First-principles data

alpha-quartz silica, B_{Si}; DFT-r2SCAN; Δr(B) from the lattice site, q = 0 0.62 Å
3C-silicon carbide in F-43m, B_{Si}; DFT-HSE06; Δr(B) from the lattice site, q = 0 0.30 Å